First-principles data

Formula	Symmetry	Case	Functional	Remark	Result
CaSrO2	R-3m	-	r²SCAN	-	net magnetization 0.00 μB per atom
Sm4RhSn4	C2/m	(10-1) surface	r²SCAN	-	specific surface energy 0.76 J m-2
BiPd12Y3	P4/mmm	-	r²SCAN	-	formation energy per atom -0.72 eV per atom
ZrHf2N4	I-42d	(213) surface plane	r²SCAN	-	specific surface energy 2.07 J m-2
InIrLa	Pnma	-	r²SCAN	-	net magnetization 0.00 μB per atom
W2Te2SeS	P-1	-	r2SCAN+rVV10	-	crystallographic density Dx 8.93 g/cm^3; energy above the convex hull of competing phases 111 meV/atom; cohesive energy per atom 4.93 eV per atom; total density of states (TDOS) at EF 0.03 per eV per atom
BaSr3Hf2O7S	Cmmm	-	HSE06	-	computed Eg (direct) 4.39 eV
GaSiAs	Pmn21	-	r²SCAN	-	volume per atom 21.9 Å3/atom
Zr4Tl3Te5	P-6m2	no spin	r2SCAN+rVV10	-	crystallographic density Dx 8.31 g/cm^3; cohesive energy per atom 4.39 eV per atom; total density of states (TDOS) at EF 0.579 per eV per atom
Co2Fe7	P-3m1	-	r²SCAN	-	volume per atom 11.5 Å3/atom
NiAu2O2	R-3m	-	r²SCAN	-	formation energy per atom -0.57 eV per atom
CaSiAs2	I-42d	(102) surface	r²SCAN	perhaps lowered by a distortion	specific surface energy 0.63 J m-2